{"compound": "InGaZnO₄ (amorphous, quench rate = 270 K/ps)", "system": "Ga atom (neighbours O at 1.81, 1.87 and 1.92 Å; H at 1.62 Å; nearest metal Zn at 2.68 Å; 1.62 Å from the defect) at an O vacancy holding one H (charge -1; as H on metal; the missing O was bonded to 1 In, 1 Ga and 2 Zn; nearest metals Zn at 1.7 Å, Zn at 1.8 Å, Ga at 1.8 Å, In at 2.6 Å and Zn at 3.3 Å)", "method": "LAK on r2SCAN geometries", "remark": "such values missed their lab check; a learned potential made the glass; it may ionize in a larger cell; metals trap two of the electrons, and in HSE06 such forms are almost never as stable as charge +1", "⁷¹Ga quadrupole coupling constant (C_Q) [MHz]": 19.7, "EFG asymmetry parameter η": 0.74}
{"compound": "amorphous oxide with a metal composition of In:Ga:Zn = 2:1:1", "system": "Ga atom (bonded to 5 O at 1.89 to 1.96 Å), quenched structure 2, no defects", "method": "r2SCAN with semicore states", "remark": "such values missed their lab check; a learned potential made the glass", "⁷¹Ga quadrupole coupling constant (C_Q) [MHz]": 13.6}
{"compound": "amorphous Ga₂O₃", "system": "Ga atom (bonded to 5 O; 3.26 Å from the defect) at interstitial H (charge +1; as a hydroxyl; nearest metals Ga at 2.3 Å, Ga at 2.4 Å, Ga at 2.5 Å, Ga at 2.7 Å and Ga at 3.1 Å)", "method": "LAK on r2SCAN geometries", "remark": "such values missed their lab check; a learned potential made the glass", "⁷¹Ga quadrupole coupling constant (C_Q) [MHz]": -7.1}
{"compound": "amorphous In-Ga oxide (In:Ga = 1:2)", "system": "Ga atom (bonded to 4 O and 1 H; to 4 O without the defect; 2.15 Å from the defect) at interstitial H (charge -1; as H on metal; nearest metals In at 1.8 Å, Ga at 2.1 Å, Ga at 3.1 Å, Ga at 3.4 Å and Ga at 3.7 Å)", "method": "LAK on r2SCAN geometries", "remark": "such values missed their lab check; a learned potential made the glass; usually not the lowest form at this charge", "⁷¹Ga quadrupole coupling constant (C_Q) [MHz]": 18.1}
{"compound": "amorphous oxide with a metal composition of In:Ga:Zn = 1:3:2", "system": "Ga atom (with a share of the trapped electrons; neighbours O at 1.85, 1.91 and 1.99 Å; nearest metal Zn at 2.33 Å; 3.67 Å from the defect) at interstitial H (charge -1; as a hydroxyl; nearest metals Ga at 2.5 Å, Zn at 2.5 Å, Ga at 2.6 Å, In at 3.0 Å and Zn at 3.4 Å)", "method": "LAK on r2SCAN geometries", "remark": "such values missed their lab check; a learned potential made the glass; metals trap two of the electrons, and in HSE06 such forms are almost never as stable as charge +1", "⁷¹Ga quadrupole coupling constant (C_Q) [MHz]": -31.0, "EFG asymmetry parameter η": 0.69}
{"compound": "a-Ga-Zn-O (cation ratio Ga:Zn = 5:1)", "system": "Ga atom (bonded to 4 O; 3.75 Å from the defect) at an O vacancy (charge 0; the missing O was bonded to 3 Ga; nearest metals Ga at 1.5 Å, Ga at 1.6 Å, Ga at 2.2 Å, Ga at 3.4 Å and Ga at 3.7 Å)", "method": "DFT (r2SCAN)", "remark": "such values missed their lab check; a learned potential made the glass", "⁷¹Ga quadrupole coupling constant (C_Q) [MHz]": 26.7, "EFG asymmetry parameter η": 0.39}
{"compound": "amorphous oxide with a metal composition of In:Ga:Zn = 1:1:4", "system": "Ga atom (bonded to 4 O at 1.83 to 1.88 Å), quenched structure 4, no defects", "method": "LAK on r2SCAN geometries", "remark": "such values missed their lab check; a learned potential made the glass", "⁷¹Ga quadrupole coupling constant (C_Q) [MHz]": -15.7}
{"compound": "a-Ga-Zn-O (cation ratio Ga:Zn = 2:1)", "system": "Ga atom (bonded to 4 O; 2.32 Å from the defect) at an O vacancy holding one H (charge +1; as H on metal; the missing O was bonded to 3 Ga; nearest metals Ga at 1.8 Å, Ga at 2.0 Å, Ga at 2.3 Å, Ga at 3.3 Å and Zn at 3.4 Å)", "method": "DFT (r2SCAN)", "remark": "such values missed their lab check; a learned potential made the glass; the sign means little, as η is near 1", "⁷¹Ga quadrupole coupling constant (C_Q) [MHz]": 27.1, "EFG asymmetry parameter η": 0.94}
{"compound": "a-In-Ga-O (cation ratio In:Ga = 1:1)", "system": "Ga atom (bonded to 6 O; 3.94 Å from the defect) at an O vacancy holding one H (charge +1; as H on metal; the missing O was bonded to 3 In and 1 Ga; nearest metals Ga at 1.9 Å, In at 2.2 Å, In at 2.5 Å, In at 2.8 Å and In at 3.2 Å)", "method": "LAK on r2SCAN geometries", "remark": "such values missed their lab check; a learned potential made the glass", "⁷¹Ga quadrupole coupling constant (C_Q) [MHz]": -15.2}
{"compound": "amorphous oxide with a metal composition of In:Ga:Zn = 4:2:3", "system": "Ga atom (bonded to 4 O; 3.99 Å from the defect) at an O vacancy holding two H (charge +2; as one H on metal and a hydroxyl; the missing O was bonded to 3 In; nearest metals In at 2.0 Å, In at 2.2 Å, In at 2.2 Å, Ga at 3.0 Å and Zn at 3.1 Å)", "method": "DFT (r2SCAN)", "remark": "such values missed their lab check; a learned potential made the glass", "⁷¹Ga quadrupole coupling constant (C_Q) [MHz]": 24.4, "EFG asymmetry parameter η": 0.29}
{"compound": "a-In-Ga-O (cation ratio In:Ga = 1:5)", "system": "Ga atom (bonded to 6 O; 2.89 Å from the defect) at interstitial H (charge +1; as a hydroxyl; nearest metals Ga at 2.3 Å, Ga at 2.6 Å, Ga at 2.6 Å, Ga at 2.7 Å and Ga at 2.9 Å)", "method": "HSE06 on r2SCAN geometries", "remark": "such values missed their lab check; a learned potential made the glass", "⁷¹Ga quadrupole coupling constant (C_Q) [MHz]": -8.6}
{"compound": "amorphous oxide with a metal composition of In:Ga:Zn = 1:3:6", "system": "Ga atom (bonded to 5 O; to 4 O without the defect; 2.81 Å from the defect) at interstitial H (charge -1; as a hydroxyl; nearest metals Zn at 2.4 Å, Zn at 2.5 Å, Ga at 2.8 Å, Ga at 2.9 Å and Zn at 2.9 Å)", "method": "HSE06 on r2SCAN geometries", "remark": "such values missed their lab check; a learned potential made the glass; it may ionize in a larger cell; metals trap two of the electrons, and in HSE06 such forms are almost never as stable as charge +1", "⁷¹Ga quadrupole coupling constant (C_Q) [MHz]": -11.2}
{"compound": "amorphous oxide with a metal composition of In:Ga:Zn = 1:4:1", "system": "Ga atom (bonded to 5 O; 3.47 Å from the defect) at an O vacancy (charge 0; the missing O was bonded to 1 In and 2 Ga; nearest metals Ga at 1.6 Å, Ga at 1.7 Å, In at 2.0 Å, Ga at 3.0 Å and Ga at 3.3 Å)", "method": "LAK on r2SCAN geometries", "remark": "such values missed their lab check; a learned potential made the glass", "⁷¹Ga quadrupole coupling constant (C_Q) [MHz]": -9.0}
{"compound": "amorphous oxide with a metal composition of In:Ga:Zn = 3:2:1", "system": "Ga atom (bonded to 4 O; 3.93 Å from the defect) (the lower in coupling of 2 such) at an O vacancy holding one H (charge +1; as H on metal; the missing O was bonded to 3 In and 1 Ga; nearest metals Ga at 2.1 Å, In at 2.2 Å, In at 2.3 Å, In at 2.6 Å and Zn at 3.6 Å)", "method": "LAK on r2SCAN geometries", "remark": "such values missed their lab check; a learned potential made the glass", "⁷¹Ga quadrupole coupling constant (C_Q) [MHz]": 24.2}
{"compound": "amorphous oxide with a metal composition of In:Ga:Zn = 2:1:3", "system": "Ga atom (bonded to 5 O; to 4 O without the defect; 3.25 Å from the defect) at interstitial H (charge +1; as a hydroxyl; nearest metals Zn at 2.5 Å, Zn at 2.5 Å, In at 2.7 Å, Zn at 2.7 Å and In at 3.0 Å)", "method": "HSE06 on r2SCAN geometries", "remark": "such values missed their lab check; a learned potential made the glass; the sign means little, as η is near 1", "⁷¹Ga quadrupole coupling constant (C_Q) [MHz]": 12.8}
{"compound": "amorphous In-Ga-Zn oxide (In:Ga:Zn = 1:1:2)", "system": "Ga atom (bonded to 4 O at 1.80 to 1.92 Å) (the lower in coupling of 2 such), defect-free, quenched sample 2", "method": "r2SCAN with semicore states", "remark": "such values missed their lab check; a learned potential made the glass", "⁷¹Ga quadrupole coupling constant (C_Q) [MHz]": 24.7}
{"compound": "amorphous oxide with a metal composition of In:Ga:Zn = 2:3:1", "system": "Ga atom (bonded to 4 O; 2.63 Å from the defect) at interstitial H (charge -1; as a hydroxyl; nearest metals Zn at 2.5 Å, Ga at 2.6 Å, In at 2.8 Å, In at 2.9 Å and In at 3.0 Å)", "method": "LAK on r2SCAN geometries", "remark": "such values missed their lab check; a learned potential made the glass; metals trap two of the electrons, and in HSE06 such forms are almost never as stable as charge +1; includes a lasting rearrangement of the glass; the sign means little, as η is near 1", "⁷¹Ga quadrupole coupling constant (C_Q) [MHz]": -19.9}
{"compound": "amorphous oxide with a metal composition of In:Ga:Zn = 5:1:6", "system": "Ga atom (bonded to 5 O; 3.78 Å from the defect) at an O vacancy (charge 0; the missing O was bonded to 3 In and 1 Zn; nearest metals In at 1.5 Å, Zn at 1.8 Å, In at 2.3 Å, In at 2.9 Å and Zn at 3.3 Å)", "method": "LAK on r2SCAN geometries", "remark": "such values missed their lab check; a learned potential made the glass", "⁷¹Ga quadrupole coupling constant (C_Q) [MHz]": -5.2}
{"compound": "amorphous In-Ga-Zn oxide (In:Ga:Zn = 2:1:2)", "system": "Ga atom (bonded to 4 O; 3.73 Å from the defect) at interstitial H (charge -1; as a hydroxyl; nearest metals Ga at 2.5 Å, Ga at 2.6 Å, Zn at 2.7 Å, Zn at 2.7 Å and Zn at 3.0 Å)", "method": "LAK on r2SCAN geometries", "remark": "such values missed their lab check; a learned potential made the glass; it may ionize in a larger cell; metals trap two of the electrons, and in HSE06 such forms are almost never as stable as charge +1; includes a lasting rearrangement of the glass; the sign means little, as η is near 1", "⁷¹Ga quadrupole coupling constant (C_Q) [MHz]": 12.2}
{"compound": "a-Ga-Zn-O (cation ratio Ga:Zn = 1:2)", "system": "Ga atom (bonded to 4 O; 3.08 Å from the defect) at interstitial H (charge -1; as H on metal; nearest metals Zn at 1.6 Å, Zn at 1.8 Å, Ga at 2.8 Å, Ga at 2.9 Å and Ga at 3.1 Å)", "method": "DFT (r2SCAN)", "remark": "such values missed their lab check; a learned potential made the glass; usually not the lowest form at this charge", "⁷¹Ga quadrupole coupling constant (C_Q) [MHz]": -13.9, "EFG asymmetry parameter η": 0.56}
{"compound": "a-In-Ga-O (cation ratio In:Ga = 2:1)", "system": "Ga atom (bonded to 4 O; 3.25 Å from the defect) at interstitial H (charge -1; as H on metal; nearest metals In at 1.9 Å, In at 2.0 Å, In at 2.4 Å, Ga at 2.7 Å and Ga at 3.2 Å)", "method": "LAK on r2SCAN geometries", "remark": "such values missed their lab check; a learned potential made the glass; usually not the lowest form at this charge; the sign means little, as η is near 1", "⁷¹Ga quadrupole coupling constant (C_Q) [MHz]": 8.9}
{"compound": "a-Ga-Zn-O (cation ratio Ga:Zn = 1:1)", "system": "Ga atom (bonded to 4 O at 1.84 to 1.92 Å), quenched structure 2, no defects", "method": "HSE06 on r2SCAN geometries", "remark": "such values missed their lab check; a learned potential made the glass", "⁷¹Ga quadrupole coupling constant (C_Q) [MHz]": 20.1}
{"compound": "amorphous oxide with a metal composition of In:Ga:Zn = 1:2:1", "system": "Ga atom (bonded to 4 O; to 5 O without the defect; 2.38 Å from the defect) at an O vacancy holding two H (charge +2; as one H on metal and a hydroxyl; the missing O was bonded to 1 In, 2 Ga and 1 Zn; nearest metals Zn at 1.8 Å, In at 2.0 Å, Ga at 2.4 Å, Ga at 2.8 Å and Ga at 3.2 Å)", "method": "DFT (r2SCAN)", "remark": "such values missed their lab check; a learned potential made the glass; includes a lasting rearrangement of the glass", "⁷¹Ga quadrupole coupling constant (C_Q) [MHz]": 22.8, "EFG asymmetry parameter η": 0.55}